Simulation summary

Compound, Space group, Case, Functional, Remark, Result
ceria (CeO2), Fm-3m, "Y on Ce's site, in the growth that favours it most, with chemical potentials relative to the elements of -8.04 eV for Y and -8.97 eV for Ce", r2SCAN with HSE06 band edges, not checked against measurements, formation energy at the VBM for charge state +2 -0.44 eV; formation energy at the VBM for charge state +1 0.40 eV; formation energy at the VBM for charge state -1 2.18 eV; E_form (EF at midgap) 0.36 eV
cristobalite-like GeSe2, "I-42d, #122", "C_Se, best-case growth conditions for incorporation, μ_C = 0 eV and μ_Se = -0.42 eV with the elemental standard states as zero", r2SCAN+rVV10 with HSE06 band edges, not checked against measurements, formation energy at the VBM for charge state 0 4.25 eV; formation energy at the VBM for charge state -1 5.00 eV; formation energy at the VBM for charge state -2 6.49 eV; E_form (EF at midgap) 3.82 eV
anatase TiO2, I41/amd, "Cu on Ti's site, in the growth that favours it most, with chemical potentials relative to the elements of -0.47 eV for Cu and -7.8 eV for Ti", r2SCAN with HSE06 band edges, not checked against measurements, formation energy at the VBM for charge state +3 0.45 eV; formation energy at the VBM for charge state +2 1.01 eV; formation energy at the VBM for charge state 0 3.16 eV; formation energy at the VBM for charge state -1 3.98 eV; formation energy at the VBM for charge state -2 5.96 eV; E_form (EF at midgap) 2.16 eV
Al7BN8, "Cm, #8", "La_B, ordered phase of the alloy, optimal growth conditions for incorporation, chemical potentials of -1.24 eV (La) and -0.52 eV (B) relative to their elemental references", r2SCAN with HSE06 band edges + a polaron self-interaction correction, the host itself is unstable; the chemical potentials are unsure; not converged with the cell's size; not checked against measurements, formation energy at the VBM for charge state +1 -0.52 eV
HfZrO4, Cmmm, "interstitial Al, in the growth that favours it most, with chemical potentials relative to the elements of -0.49 eV for Al", r2SCAN with HSE06 band edges, a lower state may be missing; the host itself is unstable; the chemical potentials are unsure; not checked against measurements, formation energy at the VBM for charge state +3 -10.19 eV; E_form (EF at midgap) -2.25 eV
wurtzite AlN, "P6_3mc, #186", "Mn_i, optimal growth conditions for doping, Mn at 0 eV on a chemical-potential scale where the pure element is 0", r2SCAN with HSE06 band edges, a lower state may be missing; not checked against measurements, formation energy at the VBM for charge state +2 0.61 eV; formation energy at the VBM for charge state +1 3.22 eV; formation energy at the VBM for charge state 0 7.90 eV; formation energy at the VBM for charge state -1 12.97 eV; formation energy at the VBM for charge state -2 19.06 eV; E_form (EF at midgap) 6.02 eV
rhombohedral Bi2Te3, "R-3m, #166", "As_Bi, best-case growth conditions for incorporation, μ_As = 0 eV and μ_Bi = -0.66 eV with the elemental standard states as zero", r2SCAN+rVV10 with HSE06 band edges, not checked against measurements, formation energy at the VBM for charge state 0 0.19 eV; formation energy at the VBM for charge state -2 2.49 eV; E_form (EF at midgap) 0.19 eV
3C-SiC, -, "Rh_C, best-case growth conditions for incorporation, μ_Rh = -1.1 eV and μ_C = 0 eV with the elemental standard states as zero", r2SCAN with HSE06 band edges, not converged with the cell's size; not checked against measurements, formation energy at the VBM for charge state +1 3.00 eV; formation energy at the VBM for charge state -1 7.79 eV; E_form (EF at midgap) 4.12 eV
cubic Dy2O3, -, "W_Dy, 8a site, 6-fold coordinated by O, average neighbour distance 2.28 Å, at the chemical potentials giving the lowest formation energy, μ_W = 0 eV and μ_Dy = -4.06 eV referenced to the elements", r2SCAN with HSE06 band edges, the guest's 4f shell is frozen; not checked against measurements, formation energy at the VBM for charge state +3 -8.13 eV; formation energy at the VBM for charge state +2 -5.39 eV; formation energy at the VBM for charge state +1 -1.86 eV; formation energy at the VBM for charge state 0 2.16 eV; formation energy at the VBM for charge state -1 7.59 eV; E_form (EF at midgap) 0.05 eV
cubic Y2O3, -, "F_O, best-case growth conditions for incorporation, μ_F = -6.18 eV and μ_O = -6.46 eV with the elemental standard states as zero", r2SCAN with HSE06 band edges, not checked against measurements, formation energy at the VBM for charge state +1 -4.23 eV; formation energy at the VBM for charge state -1 6.38 eV; E_form (EF at midgap) -1.40 eV
zircon-type HfSiO4, -, "C_i, optimal growth conditions for doping, C at 0 eV on a chemical-potential scale where the pure element is 0", r2SCAN with HSE06 band edges, a lower state may be missing; an unsure finite-size correction; not checked against measurements, formation energy at the VBM for charge state +4 -5.52 eV
hexagonal MoTe2, -, "C_i, optimal growth conditions for doping, C at 0 eV on a chemical-potential scale where the pure element is 0", r2SCAN+rVV10 with HSE06 band edges, a lower state may be missing; not converged with the cell's size; not checked against measurements, formation energy at the VBM for charge state -2 5.18 eV
B-Ta2O5, "C2/c, #15", "Cr_i, using elemental reference phases for the atomic chemical potentials", HSE06, a lower state may be missing; a hybrid suits this metal reservoir poorly; not checked against measurements, formation energy at the VBM for charge state 0 1.84 eV
zinc-blende GaSb, F-43m, "interstitial Si, in the growth that favours it most, with chemical potentials relative to the elements of 0 eV for Si", r2SCAN+rVV10 with HSE06 band edges, an unsure finite-size correction; a lower state may be missing; the defect may not keep this charge in a larger cell; not checked against measurements, formation energy at the VBM for charge state -2 5.72 eV
zinc-blende GaAs, "F-43m, #216", "S_As, best-case growth conditions for incorporation, μ_S = -1.55 eV and μ_As = -0.9 eV with the elemental standard states as zero", r2SCAN with HSE06 band edges + a hydrogenic model with r2SCAN's band mass, not checked against measurements, formation energy at the VBM for charge state 0 1.18 eV
sellaite (MgF2), -, "Zn_i, optimal growth conditions for doping, Zn at 0 eV on a chemical-potential scale where the pure element is 0", r2SCAN with HSE06 band edges, a lower state may be missing; not checked against measurements, formation energy at the VBM for charge state +1 -0.73 eV; formation energy at the VBM for charge state 0 5.62 eV
ordered In0.75Al0.25As, "P-43m, #215", "Hf_Al, ordered phase of the alloy, optimal growth conditions for incorporation, chemical potentials of -1.63 eV (Hf) and -0.49 eV (Al) relative to their elemental references", r2SCAN+rVV10 with HSE06 band edges, not checked against measurements, formation energy at the VBM for charge state +1 0.74 eV; E_form (EF at midgap) 1.26 eV
β-Ga2O3, "C2/m, #12", "Be_Ga, 4i Wyckoff site, 4 O neighbours, mean distance 1.85 Å, chemical potentials set to the elemental phases", HSE06, not checked against measurements, formation energy at the VBM for charge state -1 2.31 eV
B3 AlSb, -, "W_i, optimal growth conditions for doping, W at 0 eV on a chemical-potential scale where the pure element is 0", r2SCAN+rVV10 with HSE06 band edges, a lower state may be missing; the defect may not keep this charge in a larger cell; an unsure finite-size correction; not checked against measurements, formation energy at the VBM for charge state +3 3.51 eV
wurtzite CdS, "P6_3mc, #186", "F_i, optimal growth conditions for doping, F at -3.02 eV on a chemical-potential scale where the pure element is 0", r2SCAN+rVV10 with HSE06 band edges, a lower state may be missing; not checked against measurements, formation energy at the VBM for charge state +1 1.39 eV; formation energy at the VBM for charge state -1 2.01 eV; E_form (EF at midgap) 0.90 eV
trigonal Te, -, "Ru_i, optimal growth conditions for doping, Ru at -1.24 eV on a chemical-potential scale where the pure element is 0", r2SCAN+rVV10 with HSE06 band edges, an unsure finite-size correction; a lower state may be missing; the defect may not keep this charge in a larger cell; not checked against measurements, formation energy at the VBM for charge state -2 4.09 eV
MgAl2O4 spinel, Fd-3m, "Ba on Mg's site, in the growth that favours it most, with chemical potentials relative to the elements of -5.34 eV for Ba and -4.85 eV for Mg", r2SCAN with HSE06 band edges, not converged with the cell's size; not checked against measurements, formation energy at the VBM for charge state +2 3.13 eV; formation energy at the VBM for charge state 0 4.61 eV; E_form (EF at midgap) 4.61 eV
tungstenite (WS2), "P6_3/mmc, #194", "Sn_W, using elemental reference phases for the atomic chemical potentials", HSE06, a lower state may be missing; a hybrid suits this metal reservoir poorly; not checked against measurements, formation energy at the VBM for charge state 0 5.61 eV
zinc-blende AlAs, F-43m, "interstitial Au, in the growth that favours it most, with chemical potentials relative to the elements of 0 eV for Au", r2SCAN with HSE06 band edges, a lower state may be missing; the defect may not keep this charge in a larger cell; not checked against measurements, formation energy at the VBM for charge state +2 1.52 eV
monoclinic HfO2, -, "Fe_i, using elemental reference phases for the atomic chemical potentials", HSE06, a lower state may be missing; a hybrid suits this metal reservoir poorly; not checked against measurements, formation energy at the VBM for charge state 0 4.22 eV; formation energy at the VBM for charge state -1 9.31 eV; formation energy at the VBM for charge state -2 14.99 eV
wurtzite BeO, "P6_3mc, #186", "Cu_i, optimal growth conditions for doping, Cu at 0 eV on a chemical-potential scale where the pure element is 0", r2SCAN with HSE06 band edges, a lower state may be missing; an unsure finite-size correction; not checked against measurements, formation energy at the VBM for charge state +3 0.44 eV
Si2ON2, Cmc21, "Au on Si's site, in the growth that favours it most, with chemical potentials relative to the elements of 0 eV for Au and -1.69 eV for Si", r2SCAN with HSE06 band edges, not converged with the cell's size; not checked against measurements, formation energy at the VBM for charge state +2 8.46 eV; formation energy at the VBM for charge state +1 8.46 eV; formation energy at the VBM for charge state 0 9.17 eV; formation energy at the VBM for charge state -1 11.21 eV; formation energy at the VBM for charge state -2 14.58 eV; E_form (EF at midgap) 7.90 eV
zinc-blende InAs, "F-43m, #216", "Pd_In, best-case growth conditions for incorporation, μ_Pd = -0.66 eV and μ_In = -0.51 eV with the elemental standard states as zero", r2SCAN+rVV10 with HSE06 band edges, a lower state may be missing; not checked against measurements, formation energy at the VBM for charge state 0 2.19 eV; formation energy at the VBM for charge state -1 2.75 eV; E_form (EF at midgap) 2.19 eV
yttrium aluminum garnet (Y3Al5O12), -, "Ru_i, using elemental reference phases for the atomic chemical potentials", HSE06, a lower state may be missing; a hybrid suits this metal reservoir poorly; not checked against measurements, formation energy at the VBM for charge state 0 7.67 eV
ordered Ge0.25Si0.75, "P-4m2, #115", "K_Si, ordered alloy, 2g site coordinated by 2 Si and 2 Ge (mean distance 2.38 Å), growth conditions minimizing the formation energy, μ_K = -0.58 eV and μ_Si = 0 eV referenced to the elemental phases", r2SCAN with HSE06 band edges, not converged with the cell's size; not checked against measurements, formation energy at the VBM for charge state +1 4.46 eV; formation energy at the VBM for charge state 0 4.73 eV; formation energy at the VBM for charge state -1 5.74 eV; formation energy at the VBM for charge state -2 6.61 eV; E_form (EF at midgap) 4.73 eV
ordered Ga0.125Al0.875N, "Cm, #8", "O_N, ordered alloy, 4b site with 3 Al and 1 Ga nearest neighbors at an average distance of 1.90 Å, under the growth conditions most favorable for the defect, Δμ_O = -4.21 eV and Δμ_N = -1.3 eV relative to the elemental phases", r2SCAN with HSE06 band edges, not checked against measurements, formation energy at the VBM for charge state -2 13.16 eV
Aurivillius-phase SrBi2Ta2O9, "Cmc2_1, #36", "In_Sr, best-case growth conditions for incorporation, μ_In = -1.26 eV and μ_Sr = -5.01 eV with the elemental standard states as zero", r2SCAN with HSE06 band edges + a polaron self-interaction correction, not checked against measurements, formation energy at the VBM for charge state 0 1.78 eV